{"formula": "La4Bi3Sb", "sg": "P2/c", "xc": "HSE06", "calculated VBM–CBM gap [eV]": 0.00}
{"formula": "Ga2HfCl6", "sg": "No. 162", "xc": "r2SCAN+rVV10", "calculated VBM–CBM gap [eV]": 3.10}
{"formula": "Zr3Rh2", "sg": "No. 123", "xc": "r2SCAN", "calculated VBM–CBM gap [eV]": 0.00}
{"formula": "YScSi2", "sg": "Amm2", "xc": "r2SCAN", "calculated VBM–CBM gap [eV]": 0.00}
{"formula": "ScRuIn5", "sg": "P4/mmm", "xc": "r2SCAN", "calculated VBM–CBM gap [eV]": 0.00}
{"formula": "Ti2CBi", "sg": "No. 166", "xc": "r2SCAN", "calculated VBM–CBM gap [eV]": 0.00}
{"formula": "La2UPuN4", "sg": "No. 10", "xc": "HSE06", "calculated VBM–CBM gap [eV]": 0.00}
{"formula": "CsP3O8", "sg": "No. 147", "xc": "HSE06", "calculated VBM–CBM gap [eV]": 7.18}
{"formula": "Na3MnRh3O8", "sg": "No. 166", "xc": "HSE06", "calculated VBM–CBM gap [eV]": 2.47}
{"formula": "LiMn(SO4)F", "sg": "P-1", "xc": "HSE06", "calculated VBM–CBM gap [eV]": 5.98}
{"formula": "CdP4O11", "sg": "No. 2", "xc": "HSE06", "calculated VBM–CBM gap [eV]": 6.47}
{"formula": "LaHBr2", "sg": "No. 194", "xc": "HSE06", "calculated VBM–CBM gap [eV]": 4.90}